First-principles data

- orthorhombic Co₄Hf₃Ge₂Si₂ [Immm, #71]: DFT (PBEsol) density of states within about 0.4 eV of the Fermi level 0.642 states/eV per atom